Computed values

With r²SCAN, we obtain for Ag3FrF6 (P1) a magnetic moment of 0.00 μB per atom.
With r²SCAN, we obtain for Ga5MnTi (P4/mmm) a volume per atom of 15.7 Å³ per atom.
Calculations on HfFePtAl (F-43m) with r²SCAN yield a largest on-site spin moment (sphere-integrated) of 1.93 μB.
With r²SCAN, we obtain for AlZn2Hf2 (P4/mbm) a CIE L* of 78, a CIE 1976 a* coordinate of 2, a CIELAB b* (+ yellow, − blue) of -1 and a CIE 1976 a,b chroma of 2.